Calculated properties

r2SCAN+rVV10 gives a Si atom (in H2ISi; bonded to 2 H and I, and to O of the surface) of reacted SiH2I2 (split into H2ISi (on La and O) and I (on La)) on bare (0001)-oriented slab of hexagonal La₂O₃ (coverage 0.83 per nm²) (remark: other products may be lower) a shortest Si–H bond length of 1.48 Å, a length of the longest silicon–hydrogen bond of 1.49 Å, a bond distance R(Si–I) of 2.47 Å, a d(Si–O_surf) of 1.62 Å and a height z (z = 0 at the top heavy atom of the adsorbate-free surface) of 2.1 Å. r2SCAN+rVV10 predicts that a Si atom (bonded to 2 H and 2 N, and to O of the surface) of intact adsorbed SiH2(NEt2)2 on pristine MgO(100) (coverage 0.57 per nm²) has a shortest Si–H bond length of 1.55 Å, a length of the longest silicon–hydrogen bond of 1.56 Å, a bond distance R(Si–N) of 1.81 Å, a d(Si–O_surf) of 1.73 Å and a height z (z = 0 at the top heavy atom of the adsorbate-free surface) of 1.9 Å.